According to LAK on r²SCAN geometries, an O atom (bonded to 2 Ga and 1 Zn; 3.72 Å from the defect) at an O vacancy holding one H (charge +1; as H on metal; the missing O was bonded to 2 Ga and 1 Zn; nearest metals Ga at 1.8 Å, Zn at 1.8 Å, Ga at 2.9 Å, Zn at 3.8 Å and Ga at 3.9 Å) in a-InGaZnO₄ (remark: such values missed their lab check; a learned potential made the glass) has a nuclear quadrupole coupling constant C_Q of ¹⁷O of 4.52 MHz.